We ran HSEsol on a FeCoPt(110) slab (I4mm) (7.6 Å film) (remark: doubtful: it includes the strain energy of another functional's geometry) and found that its specific surface energy is 2.40 J m-2.
When the (10-10) surface of LiSbF6 (R-3) (4.5 Å film) is calculated with HSE (remark: doubtful: it includes the strain energy of another functional's geometry), the specific surface energy is 1.46 J m-2.
When an Ir$_{2}$Ni(101) slab (I4/mmm) (10.4 Å film) is calculated with GGA-PBEsol, the specific surface energy is 2.97 J m-2.
We ran SevenNet-0 (machine-learned potential) on an Au$_{2}$Cu(001) slab (I4/mmm) (17.2 Å film) and found that its specific surface energy is 0.70 J m-2.
When a BaMgAu$_{2}$Al$_{2}$(11$\bar{2}$0) slab (P$\bar{3}$m1) (4.5 Å film) is calculated with r2SCAN+D4, the specific surface energy is 0.97 J m-2.
We ran SevenNet-0 (machine-learned potential) on the (311) surface of L12 MnPt3 (Pm-3m) (3.5 Å film) and found that its specific surface energy is 1.79 J m-2.
We ran r²SCAN on a CsPdBr$_{3}$(010) slab (C2/m) (5.4 Å film) and found that its specific surface energy is 0.07 J m-2.
We ran SCAN+rVV10 on a Tl$_{2}$ReCl$_{2}$Br$_{4}$(110) slab (C2/m) (11.5 Å film) (remark: not the ground state; doubtful: it includes the strain energy of another functional's geometry) and found that its specific surface energy is 0.13 J m-2.
We ran optB88-vdW on the (101) surface of Ca5PdAg4 (P4/mmm) (3.5 Å film) (remark: doubtful: it includes the strain energy of another functional's geometry) and found that its specific surface energy is 0.91 J m-2.
When the (110) surface of Gd3CuO6 (P-1) (11.8 Å film) is calculated with GGA-PBEsol (remark: doubtful: the cells may differ in a second way, such as a distortion that only some of them made, so their differences needn't come from the stated change), the specific surface energy is 0.98 J m-2.
We ran MACE-MPA-0 (machine-learned potential) on the (110) surface of Mo2GeSi3 (P4mm) (6.8 Å film) and found that its specific surface energy is 1.88 J m-2.
When a Fe$_{2}$AlB$_{2}$(101) slab (P4/mbm) (8.8 Å film) is calculated with r²SCAN (remark: doubtful), the specific surface energy is 2.87 J m-2.
We ran HSEsol on the (100) surface of BaNi3Ga2 (P-1) (8.2 Å film) (remark: doubtful: it includes the strain energy of another functional's geometry) and found that its specific surface energy is 1.19 J m-2.
We ran r²SCAN on a Sc$_{2}$Se$_{2}$Te(100) slab (Immm) (7.8 Å film) and found that its specific surface energy is 0.80 J m-2.
We ran HSE12s on an Au$_{3}$Ag$_{4}$(010) slab (Immm) (6.1 Å film) (remark: doubtful: it includes the strain energy of another functional's geometry) and found that its specific surface energy is 0.92 J m-2.
When a HgBiAs(11$\bar{2}$0) slab (P3m1) (10.2 Å film) is calculated with DFT-LDA (remark: doubtful: it includes the strain energy of another functional's geometry), the specific surface energy is 0.44 J m-2.